Computed values

When Al(CH<sub>3</sub>O)(CH<sub>3</sub>) adsorbate on D0₂₃-type ZrAl<sub>3</sub>(110), Al termination is calculated with r2SCAN+rVV10//rev-vdW-DF2 (remark: the same calculation in rev-vdW-DF2 missed its lab check), the ΔE<sub>form</sub> (ref. Al(s), CH<sub>4</sub>(g), H<sub>2</sub>O(g), H<sub>2</sub>(g)) is -0.60 eV.